Calculated properties

Pd_2 on clean β-Si$_{3}$N$_{4}$(0001), most favorable lying-down configuration by r²SCAN+rVV10 (remark: the surface is metastable, as it has a lower form) => shortest Pd-Pd distance within the cluster 2.67 Å, shortest distance to a surface N atom 2.03 Å, net Bader charge on the cluster -0.03 e, net Hirshfeld spin moment on the cluster 0.0 μB, adhesion energy against the free cluster frozen in this shape (positive if bound) 7.37 eV
Pd5 cluster adsorbed on clean NiAl(110), most favorable stacked or standing-up configuration by r²SCAN+rVV10 => shortest Pd-Pd distance within the cluster 2.66 Å, shortest distance to a surface Al atom 2.40 Å, net Bader charge on the cluster -3.36 e, net Hirshfeld spin moment on the cluster 0.0 μB, adhesion energy against the free cluster frozen in this shape (positive if bound) 11.61 eV